## single W_ad on Si(111) with all top-layer Si atoms singly F-terminated
rev-vdW-DF2 results
remark: the same calculation in r2SCAN+rVV10 missed its lab check on metal adatoms; the adatom is metastable, as it's lower once it enters or rearranges the surface; an idealized termination
E<sub>ads</sub> (vs. isolated atom, negative = bound): -4.118 eV

## solid Mg(C8H20N2)(hfac)2 (C8H20N2 has SMILES CCN(CC)CCN(C)C), molecular crystal, space group P21/c, 4 formula units per primitive cell, an ordered model of a disordered crystal
r2SCAN+rVV10//rev-vdW-DF2 results
remark: the same calculation in rev-vdW-DF2 missed its lab check on differences between like compounds
heat of sublimation at 298 K: 134.6 kJ/mol

## zinc-blende aluminum arsenide (F-43m, cubic), O–O complex (O<sub>As</sub>–O<sub>As</sub>), charge +2, C2v symmetry, local vibrational mode: the highest of 10 found about its light atoms, shared by the defect's O and O
r2SCAN results
remark: further local modes may be missing
harmonic wavenumber shift Δν̃ of the doubly ¹⁸O-labeled defect relative to the ¹⁶O/¹⁶O defect: -22.1 1/cm

## amorphous In-Ga-Zn oxide (In:Ga:Zn = 3:2:1), In atom (neighbours O at 2.13, 2.15, 2.16, 2.20 and 2.22 Å; H at 1.88 Å; nearest metal Ga at 3.08 Å; 1.88 Å from the defect) at an O vacancy holding two H (charge +2; as one H on metal and a hydroxyl; the missing O was bonded to 2 In and 1 Ga; nearest metals In at 2.0 Å, In at 2.1 Å, Ga at 2.8 Å, Ga at 3.0 Å and Ga at 3.4 Å)
LAK ΔSCF on r2SCAN geometries results
remark: not checked against measurements; a learned potential made the glass; without the cell's charged background, about 0.2 eV higher per unit of positive charge
In 3d core-level binding energy shift relative to the In average in the defect-free film: -0.14 eV

## GaAl7N8 (Cm), Na on Al's site, an ordered alloy, on the 2a site with 4 N neighbours at a mean 1.90 Å
HSE06 results
remark: a lower state may be missing; a further charge may be stable
lower end of the stable charge-state range: -2 e

## interstitial Si near the interface of HfO2/SiO2 on Si(001), 2.5 Å into the amorphous HfO2 from interface 2, the first interface of SiO2 with HfO2, bonded to 1 Hf + 3 O at charge +2, bonded to 1 Hf + 3 O at charge 0
TASK results
remark: one site in one model; a metastable level in HSE06; not converged with the cell's size; the same calculation in HSE06 missed its lab check
energy of the +1/0 charge transition level above the valence-band maximum of silicon: 0.70 eV

## C (Fd-3m), N on C's site next to a vacancy of C, net spin 2 μB at charge -1 and 1 μB at charge -2
HISS results
remark: such barriers missed their lab check, and real ones can be far lower
Marcus barrier for electron capture in charge state -1: 0.54 eV

## GaSb (F-43m) with Mg replacing 1.56% of the Ga atoms (2.7×10²⁰ cm⁻³), periodic array of neutral dopants, at the undoped r2SCAN+rVV10 lattice, no spin-orbit coupling
LAK on r2SCAN geometries results
remark: not checked against measurements
hole–dopant coupling strength (RMS matrix element × cell volume, Δk = 0.45 Å⁻¹, 0.22 eV from the VBM): 43 eV Å³

## [Ge(C<sub>7</sub>H<sub>4</sub>O<sub>3</sub>)(OH)<sub>4</sub>]²⁻(aq), octahedral, singlet, ligand bound by 1 carboxyl O and 1 phenolic O; ligand, in any protonation state: salicylate
B3LYP-D4/C-PCM with no outer waters results
r(Ge–O_phenolic): 1.958 Å
bond length r(Ge–O) to the ligand's carboxyl group: 1.977 Å
minimum Ge–OH bond distance: 1.880 Å
longest Ge–OH bond length: 1.899 Å

## the gas-phase insertion Pt(CH3)2(CO)2 + SiCl2 → Pt(SiCl2CH3)(CH3)(CO)2
r2SCAN-D4//ωB97X-D3(BJ) results
remark: the same calculation in ωB97M-V missed its lab check on activation energies
enthalpy of activation at 298 K (singlet pathway, from separated reactants): -36.2 kJ/mol

## AlTi<sub>2</sub>N (P6<sub>3</sub>/mmc, hexagonal), Bi diffusion via vacancies, on Al's site, paired with a vacancy of Al
optB86b-vdW on r2SCAN geometries results
remark: not checked against measurements
vacancy–solute binding energy, positive for attraction: 0.47 eV

## breaking of the Ta-O bond in a cluster model of Ta<sub>2</sub>O<sub>5</sub>, TaO(OH)<sub>2</sub>-OTaO(OH)<sub>2</sub>, on reaction with HF<sub>2</sub>⁻ in the aqueous phase, 3 further explicit waters, etchant at 1 mol/L, an alternative to the lowest path found, a path on which the metal first binds the new group
ωB97M-V/C-PCM//B3LYP-D4 results
remark: this method missed its lab check; the metal has fewer neighbors than in many solids, so may react far more easily than its film; the metal may hold too few waters; ωB97M-V's barriers on metals are below measured ones; forms with a further bridge, which can be much lower, were left out
Gibbs energy of activation at 25 °C taken as the largest increase from the reactants or any preceding minimum: 81.1 kJ/mol